We ran DFT-r2SCAN on orthorhombic SrCuO2 and found that its maximum atomic magnetic moment μ_max is 0.50 μB, its magnetic polarization J is 0.00 T and its min(E_non-FM) − EFM is -87.1 meV per magnetic atom.